Calculations on the (010) face of ordered CdSe₀.₅Te₀.₅ (space group Cm) (6.7 Å film) with HSE06 yield a surface formation energy of 0.24 J m⁻².
With r²SCAN+rVV10, we obtain for Nb on the Zr site (NbZr) in a sheet of Hf₂ZrS₄Se₂ (1 in 4) a conduction band minimum below the vacuum level of 5.36 eV.
With r²SCAN+rVV10, we obtain for Cd on the Pd site (CdPd) (site 1 of 3) in Sr₂Pd₄ZnP₃ (space group P4̄m2) (1 in 16) a ΔE_sub of 0.77 eV.
With PBEsol, we obtain for Hf3Zr2MnGaSb2 (space group Amm2) a bulk elastic modulus of 110 GPa.
With HISS, we obtain for HfSnO₄ (space group Cmmm) a computed E_gap of 5.28 eV.
With v2-sregTM, we obtain for the (10-10) surface of Sc3AsS2 (space group P-3m1) (6.4 Å film) a work function of 3.80 eV.
Calculations on Ni₅PdC₂ (space group C2) with PET-OMat-S (machine-learned potential) yield a volume per atom of 10.4 Å3/atom.
Calculations on C on the B site (CB) in La₂Pd₆B (space group R3̄m) (1 in 4) with PBEsol yield a mean density of states in a window of roughly ±0.4 eV centred on EF of 0.338 states/eV per atom.
Calculations on TaNb₂VS₁₀ (space group Pm) with r²SCAN+D3(BJ)+SOC yield a formation enthalpy of -0.83 eV/atom.
Calculations on Zn on the Cu site (ZnCu) (8-fold site) in YCu₃Ga₂ (space group Cmmm) (1 in 18) with r2SCAN yield a mean density of states in a window of roughly ±0.4 eV centred on EF of 0.333 states/eV per atom.
Calculations on a neutral Si vacancy (site 1 of 7) in GeSi5 (space group C222) (48-atom cell, Si-rich) with PBEsol (remark: doubtful: it relaxed to a cell whose proportions differ from the given one's by over 8%) yield a defect formation energy of 3.36 eV.
Calculations on Au on the Pd site (AuPd) in PdNi₃GeSi (space group P3m1) (1 in 6) with r2SCAN yield a mean density of states in a window of roughly ±0.4 eV centred on EF of 0.475 states/eV per atom.
With AM05, we obtain for a neutral H interstitial defect (Hᵢ) in Zr₄N₃ (space group C2/m) (42-atom cell, Zr-rich) (remark: doubtful: it includes the strain energy of another functional's geometry) a defect formation energy of -0.76 eV.
Calculations on a neutral Ba vacancy in Ba3SnN (space group P63/mmc) (30-atom cell, from the pure elements) with PBEsol yield a defect formation energy of 2.74 eV.
With HSE06, we obtain for Ru on the Si site (RuSi) (site 1 of 2) in kyanite (Al₂SiO₅) (1 in 4) (remark: doubtful) a computed max. energy gap near EF of 2.857 eV. Experimentally, undoped Al2SiO5 (kyanite, P-1) has a band gap of 9.4 eV (300 K, normal-incidence specular reflectance).
Calculations on a neutral Ga vacancy (VGa) (site 3 of 4) in HgGa₄As₄S (space group Cm) (30-atom cell, from the pure elements) with r2SCAN yield a defect formation energy of 3.85 eV.
With OFR2, we obtain for Ta2VMo3 (space group R-3m) a mean density of states in a window of roughly ±0.4 eV centred on EF of 0.786 states/eV per atom.
With r2SCAN, we obtain for a neutral Sn vacancy (VSn) (site 1 of 3) in Sr₂Cu₃ZnSn₄ (space group P4̄m2) (30-atom cell) a mean density of states in a window of roughly ±0.4 eV centred on EF of 0.356 states/eV per atom.
With PET-OMAD-S (machine-learned potential), we obtain for the (100) face of SrLa₇ (space group Immm) (7.4 Å film) a surface formation energy of 0.61 J m⁻².
With HISS, we obtain for the (100) face of lanthanum monogermanide (space group Cmcm) (6.8 Å film) a computed E_gap of 0.00 eV. As measured, bulk LaGe (Pnma) has a band gap of 0 eV (metallic, no gap).
Calculations on the (110) face of Cu₂SnS₂Se (space group Cmc2₁) (17.3 Å film) with HSE06 yield a computed minimum direct band gap of 0.612 eV.
Calculations on a free-standing 2D crystal of HfSn₂S₄Se₂ (space group C2/m) (2 layers) with r²SCAN+D3(BJ) yield an ionization potential of 6.33 eV.
With HSE06, we obtain for the (110) face of LaScPd₂ (space group P4/mmm) (7.2 Å film) a computed E_gap of 0.00 eV.
Calculations on B2 TiRu (space group Pm-3m) with WC yield a mean density of states in a window of roughly ±0.4 eV centred on EF of 0.301 states/eV per atom.